[DFT-r2SCAN] Sc2Ir3Si4 [Cmce]: heat of formation = -0.98 eV/atom
[r2SCAN+rVV10, with faces that a learned potential relaxed and DFT didn't] Bi6 In2 Sr5 [No. 55], face: (0 1 0): energy of formation of a 5 nm nanocrystal based on surface slabs optimised with an ML potential instead of DFT = -0.700 eV/atom
[r2SCAN+rVV10] Y3GaTe2 [C2/m]: density = 5.80 g/cm³, ΔE vs. competing phases = 15 meV per atom, E_coh = 4.85 eV/atom, total density of states (TDOS) at EF = 0.22 per eV per atom
[an optimally tuned hybrid with spin-orbit coupling] SrCu2O2 [I41/amd]: computed VBM–CBM gap = 3.66 eV [measured: optical gap = 3.3 eV (tetragonal, direct, approximate)]
[r2SCAN+rVV10] C2 N2 S1 [No. 64], (112) face: surface formation energy = 0.14 J/m²
[r2SCAN+rVV10] Bi1 Ge1 Te3 [No. 162], neutral Te vacancy (V_Te): total magnetic moment change ΔM upon vacancy formation = 0.00 Bohr magnetons
[DFT-r2SCAN] Ge1 Ti1 Zn2 [No. 123]: G = 70 GPa, Young's modulus (Y) = 175 GPa
[r2SCAN+rVV10] CaPdF4 [I4/mcm]: heat of formation = -2.85 eV/atom